{"formula": "CaMg3Te4", "sg": "R-3m", "xc": "HSE06", "calculated electronic band gap [eV]": 2.2}
{"formula": "Ac₂MgAuO₆", "sg": "C2/m", "xc": "r2SCAN", "calculated electronic band gap [eV]": 0.8}
{"formula": "Na₂CeSe₃", "sg": "Cmmm", "xc": "r²SCAN+rVV10", "calculated electronic band gap [eV]": 0.9}
{"formula": "Tb₂FeN₃", "sg": "Immm", "xc": "r2SCAN", "remark": "4f levels left out", "calculated electronic band gap [eV]": 0.8}
{"formula": "In3AlAsP3", "sg": "Pmm2", "xc": "HSE06", "calculated electronic band gap [eV]": 1.5}
{"formula": "InSeBr", "sg": "Pmmn", "xc": "HSE06+D3", "calculated electronic band gap [eV]": 1.8}
{"formula": "Rb₂SnAs₂", "sg": "Ibam", "xc": "HSE06", "calculated electronic band gap [eV]": 1.6}
{"formula": "BaZn2F6", "sg": "P-31m", "xc": "HSE06", "calculated electronic band gap [eV]": 7.1}
{"formula": "PtSnTe", "sg": "Pca21", "xc": "r2SCAN", "calculated electronic band gap [eV]": 0.1}
{"formula": "LuPtAu", "sg": "I4mm", "xc": "PBEsol", "calculated electronic band gap [eV]": 0.0}
{"formula": "CaNb2O6", "sg": "P-3", "xc": "HSE06", "calculated electronic band gap [eV]": 5.5}
{"formula": "La₃Ga", "sg": "Pm-3m", "xc": "r²SCANh", "calculated electronic band gap [eV]": 0.0, "experiment": "band gap 0 eV (Cu3Au type, a metal, no gap)"}
{"formula": "KAgNb₂O₆", "sg": "R3", "xc": "HSE06", "calculated electronic band gap [eV]": 3.6}
{"formula": "Na₂MgSnS₄", "sg": "I-42m", "xc": "HSE06", "calculated electronic band gap [eV]": 2.9}
{"formula": "HfZrB₂", "sg": "Amm2", "xc": "r2SCAN", "calculated electronic band gap [eV]": 0.0}
{"formula": "MgVO(PO₄)F₂", "sg": "Aea2", "xc": "HSE06", "calculated electronic band gap [eV]": 3.5}
{"formula": "cubic perovskite CsCaCl₃", "xc": "HSE06", "calculated electronic band gap [eV]": 6.9}
{"formula": "LiBiNb₂O₇", "sg": "Aem2", "xc": "HSE06", "calculated electronic band gap [eV]": 3.8}
{"formula": "SrErGa", "sg": "Pnma", "xc": "r2SCAN", "remark": "4f levels left out", "calculated electronic band gap [eV]": 0.0}
{"formula": "ScGaS₂", "sg": "R-3m", "xc": "r2SCAN", "calculated electronic band gap [eV]": 0.4}
{"formula": "Pb3Bi2Te6", "sg": "R-3m", "xc": "HSE06", "calculated electronic band gap [eV]": 1.0}
{"formula": "InTeCl", "sg": "Pnma", "xc": "HSE06+D3", "calculated electronic band gap [eV]": 2.6}
{"formula": "Na2HgO2", "sg": "I4/mmm", "xc": "r2SCAN", "calculated electronic band gap [eV]": 2.1}
{"formula": "NaSrSn₂", "sg": "Cmcm", "xc": "r2SCAN", "calculated electronic band gap [eV]": 0.0}
{"formula": "Ti₇C₄O₄", "sg": "P3m1", "xc": "r²SCAN+rVV10", "calculated electronic band gap [eV]": 0.0}
{"formula": "LiCaAs", "sg": "Pnma", "xc": "DD-RSH-CAM with spin-orbit coupling", "calculated electronic band gap [eV]": 1.9}
{"formula": "Tl₉SbTe₃S₃", "sg": "P1", "xc": "HSE06", "calculated electronic band gap [eV]": 0.9}
{"formula": "NaMgHg₂", "sg": "P4/mmm", "xc": "r2SCAN", "calculated electronic band gap [eV]": 0.0}
{"formula": "Na2ZnSiSe4", "sg": "I-42m", "xc": "r2SCAN", "calculated electronic band gap [eV]": 2.5}
{"formula": "LiSH", "sg": "R3m", "xc": "HSE06", "calculated electronic band gap [eV]": 5.0}
{"formula": "Ac₂ScAlO₆", "sg": "Fm-3m", "case": "start: r²SCAN", "xc": "GW (G0W0@r²SCAN)", "calculated electronic band gap [eV]": 5.7}
{"formula": "Li6Mg5In4Cl20", "sg": "I4/mmm", "xc": "DD-RSH-CAM with spin-orbit coupling", "calculated electronic band gap [eV]": 5.6}